Crystal & Space group & Method & Result & measured \\
\hline
monoclinic Lu₂MoO₆ & C2/c, monoclinic & DFT (r2SCAN) & band gap pressure coefficient -29.2 meV/GPa; calculated V(dE_g/dV) 3.99 eV; calculated derivative of the smallest direct gap with respect to ln V 4.04 eV; bulk modulus 137 GPa & - \\
Ba3Fe2IrO9 & P-3m1 & r²SCAN+U & band gap pressure coefficient -6.8 meV/GPa; calculated V(dE_g/dV) 0.96 eV; calculated derivative of the smallest direct gap with respect to ln V 0.96 eV; slope of ln(magnetic moment) vs. ln(volume) 0.03; bulk modulus 141 GPa & - \\
LiSrAl3N4 & P-1 & DFT (r2SCAN) & band gap pressure coefficient 2.9 meV/GPa; calculated V(dE_g/dV) -0.41 eV; calculated derivative of the smallest direct gap with respect to ln V -1.21 eV; bulk modulus 139 GPa & - \\
monoclinic PdSO₃ & P2₁/m, monoclinic & r²SCAN+rVV10 & band gap pressure coefficient -21.5 meV/GPa; calculated V(dE_g/dV) 0.64 eV; calculated derivative of the smallest direct gap with respect to ln V -0.16 eV; bulk modulus 29.9 GPa & - \\
orthorhombic K₂Ag₂GeS₄ & Fddd, orthorhombic & DFT (r2SCAN) & band gap pressure coefficient 4.4 meV/GPa; calculated V(dE_g/dV) -0.11 eV; calculated derivative of the smallest direct gap with respect to ln V -0.11 eV; bulk modulus 24.4 GPa & - \\
AgAsS2 & R-3 & DFT (r2SCAN) & band gap pressure coefficient -121 meV/GPa; calculated V(dE_g/dV) 3.36 eV; calculated derivative of the smallest direct gap with respect to ln V 1.91 eV; bulk modulus 27.7 GPa & - \\
monoclinic TlV₅S₈ & Cm, monoclinic & DFT (r2SCAN) & band gap pressure coefficient -6.5 meV/GPa; calculated V(dE_g/dV) 0.43 eV; calculated derivative of the smallest direct gap with respect to ln V -0.31 eV; slope of ln(magnetic moment) vs. ln(volume) 0.47; bulk modulus 65.2 GPa & - \\
rhombohedral Ba₃MgIrO₆ & R3̄c, rhombohedral & DFT (r2SCAN) & band gap pressure coefficient -9.4 meV/GPa; calculated V(dE_g/dV) 1.02 eV; calculated derivative of the smallest direct gap with respect to ln V 0.53 eV; slope of ln(magnetic moment) vs. ln(volume) 0.09; bulk modulus 108 GPa & - \\
monoclinic Al₄TiO₈ & C2/m, monoclinic & DFT (r2SCAN) & band gap pressure coefficient 12.4 meV/GPa; calculated V(dE_g/dV) -2.21 eV; calculated derivative of the smallest direct gap with respect to ln V -2.34 eV; bulk modulus 178 GPa & - \\
KLi2As & Pmmn & DFT (r2SCAN) & band gap pressure coefficient 144 meV/GPa; calculated V(dE_g/dV) -3.04 eV; calculated derivative of the smallest direct gap with respect to ln V -3.04 eV; bulk modulus 21.1 GPa & - \\
tetragonal Nb₄Ir₅Sb₅ & I4̄, tetragonal & DFT (r2SCAN) & band gap pressure coefficient 1.0 meV/GPa; calculated V(dE_g/dV) -0.17 eV; calculated derivative of the smallest direct gap with respect to ln V -0.08 eV; bulk modulus 167 GPa & - \\
luzonite Ga₀.₇₅Al₀.₂₅As & - & DFT (r2SCAN) & band gap pressure coefficient 101 meV/GPa; calculated V(dE_g/dV) -7.41 eV; calculated derivative of the smallest direct gap with respect to ln V -7.41 eV; bulk modulus 73.2 GPa & Ga0.75Al0.25As (alloy, F-43m): pressure slope of the gap = 122 meV/GPa (linear coefficient of quadratic fit, photoluminescence) \\
orthorhombic La₄O₄Se₂S & Amm2, orthorhombic & DFT (r2SCAN) & band gap pressure coefficient 14.4 meV/GPa; calculated V(dE_g/dV) -1.18 eV; calculated derivative of the smallest direct gap with respect to ln V -1.18 eV; bulk modulus 81.8 GPa & - \\
monoclinic CuSO₄·3H₂O & Cc, monoclinic & DFT (r2SCAN) & band gap pressure coefficient -7.1 meV/GPa; calculated V(dE_g/dV) 0.30 eV; calculated derivative of the smallest direct gap with respect to ln V 0.27 eV; slope of ln(magnetic moment) vs. ln(volume) 0.02; bulk modulus 43.0 GPa & - \\
monoclinic Al₂O₃ & C2/c, monoclinic & DFT (r2SCAN) & band gap pressure coefficient 47.8 meV/GPa; calculated V(dE_g/dV) -10.3 eV; bulk modulus 216 GPa & Al2O3 (corundum, R-3c): bulk modulus = 257 GPa (298 K, isothermal, K' fixed at 4) \\
monoclinic Tl₃BSe₃ & P2₁/m, monoclinic & r²SCAN+rVV10 & band gap pressure coefficient -209 meV/GPa; calculated V(dE_g/dV) 4.58 eV; calculated derivative of the smallest direct gap with respect to ln V 4.76 eV; bulk modulus 21.9 GPa & - \\
monoclinic AuInZrTe₃ & P2₁/m, monoclinic & r²SCAN+rVV10 & band gap pressure coefficient -67.3 meV/GPa; calculated V(dE_g/dV) 2.29 eV; calculated derivative of the smallest direct gap with respect to ln V 1.95 eV; bulk modulus 34.1 GPa & - \\
monoclinic Cu₃NiO(PO₄)₂ & P2₁/c, monoclinic & r²SCAN+U & band gap pressure coefficient 0.7 meV/GPa; calculated V(dE_g/dV) -0.09 eV; calculated derivative of the smallest direct gap with respect to ln V 0.02 eV; slope of ln(magnetic moment) vs. ln(volume) 0.05; bulk modulus 123 GPa & - \\
monoclinic Sr₂BiGaO₆ & P2₁/c, monoclinic & DFT (r2SCAN) & band gap pressure coefficient 39.3 meV/GPa; calculated V(dE_g/dV) -5.71 eV; calculated derivative of the smallest direct gap with respect to ln V -5.61 eV; bulk modulus 145 GPa & - \\
hexagonal NH₄In(C₂O₄)₂·2H₂O & P6₂22, hexagonal & r²SCAN+rVV10 & band gap pressure coefficient -18.3 meV/GPa; calculated V(dE_g/dV) 0.83 eV; calculated derivative of the smallest direct gap with respect to ln V 0.53 eV; bulk modulus 45.5 GPa & - \\
monoclinic Zn₃Se₂S & Cc, monoclinic & DFT (r2SCAN) & band gap pressure coefficient 63.9 meV/GPa; calculated V(dE_g/dV) -4.43 eV; calculated derivative of the smallest direct gap with respect to ln V -4.43 eV; bulk modulus 69.3 GPa & - \\
triclinic C₁₄H₁₈CuMo₄N₁₀O₁₃ & P1̄, triclinic & r²SCAN+rVV10 & band gap pressure coefficient -72.4 meV/GPa; calculated V(dE_g/dV) 2.11 eV; calculated derivative of the smallest direct gap with respect to ln V 2.18 eV; bulk modulus 29.1 GPa & - \\
triclinic C₈H₇CoN₃O₂S₂ & P1̄, triclinic & r²SCAN+rVV10 & band gap pressure coefficient -59.0 meV/GPa; calculated V(dE_g/dV) 0.76 eV; calculated derivative of the smallest direct gap with respect to ln V 0.78 eV; slope of ln(magnetic moment) vs. ln(volume) -0.03; bulk modulus 13.0 GPa & - \\
monoclinic Na₂Zn₂TeO₆ & C2/m, monoclinic & DFT (r2SCAN) & band gap pressure coefficient 50.0 meV/GPa; calculated V(dE_g/dV) -4.08 eV; calculated derivative of the smallest direct gap with respect to ln V -4.05 eV; bulk modulus 81.5 GPa & - \\
monoclinic Li₂Sr₄Al₂Ta₂ON₈ & P2₁/c, monoclinic & DFT (r2SCAN) & band gap pressure coefficient 48.3 meV/GPa; calculated V(dE_g/dV) -3.95 eV; bulk modulus 81.9 GPa & - \\
orthorhombic AlTaO₄ & Cmmm, orthorhombic & DFT (r2SCAN) & band gap pressure coefficient -1.2 meV/GPa; calculated V(dE_g/dV) 0.27 eV; calculated derivative of the smallest direct gap with respect to ln V 0.27 eV; bulk modulus 231 GPa & - \\
triclinic PdSi₃P₂ & P1, triclinic & DFT (r2SCAN) & band gap pressure coefficient 0.9 meV/GPa; calculated V(dE_g/dV) -0.11 eV; calculated derivative of the smallest direct gap with respect to ln V -3.21 eV; bulk modulus 116 GPa & - \\
FeGa2Se4 & P-42m & DFT (r2SCAN) & band gap pressure coefficient 22.9 meV/GPa; calculated V(dE_g/dV) -1.08 eV; calculated derivative of the smallest direct gap with respect to ln V -2.26 eV; slope of ln(magnetic moment) vs. ln(volume) 0.09; bulk modulus 47.2 GPa & - \\
orthorhombic CsAuTe & Pmma, orthorhombic & r²SCAN+rVV10 & band gap pressure coefficient -48.4 meV/GPa; calculated V(dE_g/dV) 0.81 eV; calculated derivative of the smallest direct gap with respect to ln V 0.81 eV; bulk modulus 16.8 GPa & - \\
Ba2ZnF6 & Cmce & DFT (r2SCAN) & band gap pressure coefficient 50.5 meV/GPa; calculated V(dE_g/dV) -3.55 eV; calculated derivative of the smallest direct gap with respect to ln V -3.55 eV; bulk modulus 70.3 GPa & - \\
hexagonal CaPtO₃ & P6₃22, hexagonal & DFT (r2SCAN) & band gap pressure coefficient 11.7 meV/GPa; calculated V(dE_g/dV) -1.17 eV; calculated derivative of the smallest direct gap with respect to ln V -1.05 eV; bulk modulus 101 GPa & - \\
beta-In(IO₃)₃ & - & r²SCAN+rVV10 & band gap pressure coefficient -13.6 meV/GPa; calculated V(dE_g/dV) 0.55 eV; calculated derivative of the smallest direct gap with respect to ln V 0.31 eV; bulk modulus 40.4 GPa & - \\